Simulation summary

At the r2SCAN level, monoclinic Na₂Mg₂IO₆ (space group #12) shows a calculated Eg^SOC of 0.00 eV.
At the r2SCAN level, PtAu2 (space group I4/mmm) shows an absorption cross section per unit volume of a small sphere in water from 400 to 700 nm of 19 μm²/μm³ and an absorption cross section per unit volume of a small sphere in water from 700 to 1350 nm of 4.6 μm²/μm³.
At the r2SCAN+U shifted to the HSE06 gap level, defect pyrochlore CsFe₂F₆ (space group #62) shows a refractive index n (λ → ∞) of 1.59, an optical permittivity ε_opt of 2.53, a refractive index at a wavelength of 589 nm of 1.59, a Δn (long-wavelength limit) of 0.040, a Δn at 589 nm of 0.039 and a photon energy at which the direct absorption coefficient reaches 1 μm⁻¹ of 1.43 eV.
At the r2SCAN level, orthorhombic BaPt₅Si₃ (space group #63) shows a N(EF) of 0.35 per eV per atom.
According to r2SCAN+rVV10, monoclinic GeSi₂As₃ (space group #12) has a principal component of the electric field gradient at the germanium site of -4.97 ×10²¹ V/m², a η of the EFG at Ge of 0.14, a Ge quadrupolar coupling magnitude of 23.5 MHz and a highest ν_NQR(Ge) of 3.92 MHz.
At the HSE06 level, HfNbN (space group P3m1) shows a calculated band gap of 0.00 eV.
At the r2SCAN level, orthorhombic Zr₃Cu₅Al₆ (space group #59) shows a mean atoms-in-molecules (AIM) basin volume for Zr of 15.4 Å^3, a mean atoms-in-molecules (AIM) basin volume for Cu of 21.1 Å^3 and a mean atoms-in-molecules (AIM) basin volume for Al of 10.9 Å^3.
At the HSE06 level, monoclinic ScAuSi (space group #11) shows a calculated Eg^SOC of 0.00 eV.
According to r2SCAN shifted to the HSE06 gap, Tl2CuF4 (space group I4/mmm) has a refractive index n (λ → ∞) of 1.78, an optical permittivity ε_opt of 3.15, a refractive index at a wavelength of 589 nm of 1.81, a Δn (long-wavelength limit) of 0.005, a Δn at 589 nm of 0.004 and an Abbe value of 34.
At the r2SCAN level, rhombohedral Ti₂PS (space group #160) shows a shortest Ti–P distance of 2.42 Å and a shortest Ti–S distance of 2.54 Å.
According to r2SCAN, orthorhombic NdIr₂B₂ (space group #70) has an average imaginary part of the interband relative permittivity (800–2500 nm) of 18.
According to r2SCAN, orthorhombic Cu₂OF₂ (space group #70) has a C11 of 32.1 GPa, a C12 of 54.7 GPa, a C13 of 17.5 GPa, a C22 of 142 GPa, a C23 of 40.6 GPa and a C33 of 98.5 GPa.